With DFT (r2SCAN), we obtain for grain-boundary diffusion of Co along the (11-24)[1-100] symmetric tilt boundary of hcp Ru (remark: this method missed its lab check) a substitutional Co energy relative to the most stable Co site there of 0.00 eV, a ΔE(Co_Ru–V_Ru) vs. the lowest-energy Co configuration there of 1.41 eV and an excess energy of interstitial or interstitialcy Co over the most favorable Co state there of 0.30 eV.